{"compound": "I41/amd MoB(001) on Fm-3m SrS(100), fit 2", "method": "r2SCAN+rVV10", "remark": "this method failed a lab check: work of separation", "W_sep [J m⁻²]": 0.786}
{"compound": "Fm-3m LiF(100) on Pnnm CaCl2(010)", "method": "r2SCAN+rVV10", "W_sep [J m⁻²]": 0.175, "shortest interatomic distance across the interface [Å]": 2.36, "interface dipole barrier [eV]": -1.99}
{"compound": "ThGe(100) [Fm-3m] with a CoPt(001) [P4/mmm] overlayer", "method": "r2SCAN+rVV10", "W_sep [J m⁻²]": 3.37, "shortest interatomic distance across the interface [Å]": 2.46, "V_CPD [eV]": 1.37}
{"compound": "NaSbO3–AgTaO3 heterointerface grown on NdGaO3(001)", "method": "a dielectric-dependent hybrid + SOC", "ΔE_v (NaSbO3 relative to AgTaO3) [eV]": -1.62, "calculated band gap E_g of NaSbO3 [eV]": 3.60, "calculated band gap E_g of AgTaO3 [eV]": 3.08}
{"compound": "AlN(11-20) [P6_3mc] with a ScSi(001) [Cmcm] overlayer, lattice match 2", "method": "r2SCAN+rVV10", "shortest interatomic distance across the interface [Å]": 1.82, "interface dipole barrier [eV]": 0.0731}
{"compound": "LiZnN(100) [F-43m] with a NaF(100) [Fm-3m] overlayer", "method": "r2SCAN+rVV10", "W_sep [J m⁻²]": 0.592, "shortest interatomic distance across the interface [Å]": 1.91, "interface dipole barrier [eV]": -1.66}
{"compound": "AgBr(111) [Fm-3m] on Sr2PdO3(001) [Immm]", "method": "r2SCAN+rVV10 with HSE06 band edges", "ΔE_v (AgBr relative to Sr2PdO3) [eV]": -0.872, "ΔE_c (AgBr relative to Sr2PdO3) [eV]": -0.958}
{"compound": "InAs0.25P0.75/Ge on In0.315Ga0.685As(110)", "method": "HSE06 + SOC", "ΔE_v (InAs0.25P0.75 relative to Ge) [eV]": -0.751, "calculated band gap E_g of InAs0.25P0.75 [eV]": 1.13, "calculated band gap E_g of Ge [eV]": 0.214}
{"compound": "a-PScO4/GaN", "method": "r2SCAN with hybrid band edges", "remark": "a learned potential made the glass", "ΔE_v (GaN relative to PScO4) [eV]": 1.62}
{"compound": "Fm-3m LiBr(100) on Fm-3m CaS(100)", "method": "r2SCAN+rVV10", "W_sep [J m⁻²]": 0.814, "shortest interatomic distance across the interface [Å]": 2.58, "interface dipole barrier [eV]": 0.567}
{"compound": "TbNiSb(100) [F-43m] on BaSnO3(100) [Pm-3m]", "method": "r2SCAN+rVV10 with HSE06 band edges", "remark": "4f levels left out", "ΔE_v (TbNiSb relative to BaSnO3) [eV]": 3.39, "ΔE_c (TbNiSb relative to BaSnO3) [eV]": 1.25}
{"compound": "Si0.125Ge0.875–Si0.75Ge0.25 heterointerface grown on Si0.375Ge0.625(001)", "method": "HSE06 + SOC", "ΔE_c (Si0.75Ge0.25 relative to Si0.125Ge0.875) [eV]": -0.518, "ΔE_v (Si0.125Ge0.875 relative to Si0.75Ge0.25) [eV]": 0.472, "calculated band gap E_g of Si0.125Ge0.875 [eV]": 0.834, "calculated band gap E_g of Si0.75Ge0.25 [eV]": 0.789}
{"compound": "MnFe5RhPt", "space_group": "P4mm", "system": "(110) surface", "method": "DFT-r2SCAN", "E_vac − E_F [eV]": 4.70}
{"compound": "Fm-3m CaS(100) on P4/nmm NdOCl(001), fit 2", "method": "r2SCAN+rVV10", "W_sep [J m⁻²]": 0.246, "shortest interatomic distance across the interface [Å]": 3.34, "interface dipole barrier [eV]": 0.137}
{"compound": "Cmcm ZrSi2(001) on C2/c Nb2O5(100)", "method": "r2SCAN+rVV10", "remark": "this method failed a lab check: work of separation", "W_sep [J m⁻²]": 1.32}
{"compound": "CdSe/MgSe on Zn0.375Cd0.625Se(001)", "method": "HSE06 + SOC", "ΔE_c (MgSe relative to CdSe) [eV]": 1.29, "ΔE_v (CdSe relative to MgSe) [eV]": 0.894, "calculated band gap E_g of CdSe [eV]": 1.33, "calculated band gap E_g of MgSe [eV]": 3.52}